Q: What does B2GP-PLYP-D3(BJ)//ωB97X-D3(BJ) give for the gas-phase ion-pair formation e⁻ + InH(NH2) → InH⁺ + NH2⁻ + e⁻ (remark: not checked against measurements)?
A: The 0 K thermochemical threshold energy is 8.91 eV.

Task: estimate the PBE0-D3(BJ)//ωB97X-D3(BJ) result for Cl⁺ fragment ion production via e⁻ + MoCl$_3$Br → MoCl$_2$Br + Cl⁺ + 2e⁻ in the gas phase (remark: not checked against measurements).
Answer: 0 K thermochemical threshold energy 16.42 eV